amorphous SiO2 with 4.1 OH per nm², band of the bend of OH bonded to Si (mixed with the motion of the slab's own bonds; the lower in wavenumber of 2 such; one mode per cell) at the reacting site before the step O-H* + Si2Cl6 → O-Si(SiCl3)Cl2* + HCl (SiCl3 = trichlorosilyl), 1.5 nm² cell; DFT (PBEsol) (remark: not checked against measurements; one small patch, and a learned potential made the glass; less sure, as it couples to atoms that were held; rough, from few k-points); integrated IR absorption intensity per cell, summed over both in-plane polarisations 380 km/mol
β-Si3N4(0001) with 6.0 NH2 and 6.0 NH per nm², band of the N-H stretch of weakly hydrogen-bonded NH bonded to two Si (2 modes per cell) at the reacting site before the step N-H* + SiCl4 → N-SiCl3* + HCl, 1.5 nm² cell; rev-vdW-DF2 (remark: not checked against measurements); integrated IR absorption intensity per cell, polarised along the surface normal 25 km/mol
a-InGaZnO4 (6.9 OH/nm²), band of the twist of SiH2 bonded to two O (mixed with the torsion of OH bonded to Si; one mode per cell) at the reacting site after the step O-SiH2(NEt2)* + H2O → O-SiH2(OH)* + HNEt2 (earlier: SiH2(NEt2)2 binds at O-H and loses NEt2 as HNEt2), 1.2 nm² cell; DFT (PBEsol) (remark: not checked against measurements; one small patch, and a learned potential made the glass; the product may have lower forms); integrated IR absorption intensity per cell, polarised along the surface normal 11 km/mol
bare Rh(111) surface, band of the Mo-F stretch of F bonded to Mo and Rh (mixed with the skeletal bend at Rh bonded to F and 9 Rh; the lower in wavenumber of 2 such; one mode per cell) at the reacting site after the step MoF6 → MoF5* + F*, 1.0 nm² cell; rev-vdW-DF2 (remark: not checked against measurements; the product may have lower forms); integrated IR absorption intensity per cell, polarised along the surface normal 0.1 km/mol